When CdZnSeTe (space group R3m) is calculated with Stillinger-Weber (force field), the volume per atom is 28.1 Å3/atom.